First-principles data

Q: What does rev-vdW-DF2 give for the band of the antisymmetric Ge-H stretch of GeH3 bonded to Ge (2 modes per cell) at the reacting site after the step GeH4(g) + Cl* → GeH3* + HCl(g) (at a surface Ge atom next to Si) on Cl-passivated Si(001)-2×1 (simulation cell of 2.4 nm²) (remark: the product may have lower forms)?
A: The harmonic wavenumber (intensity-weighted mean) is 2114 cm-1.

Task: estimate the PBEsol result for the band of the O-H stretch of hydrogen-bonded OH bonded to Si (the 2nd highest in wavenumber of 3 such; one mode per cell) at the reacting site before the step O-H* + SiMe3Cl → O-SiMe3* + HCl on amorphous SiO₂ with 4.1 OH/nm² (simulation cell of 1.5 nm²) (remark: such values missed their lab check in r2SCAN+rVV10; one small patch, and a learned potential made the glass).
Answer: harmonic wavenumber 3334 cm-1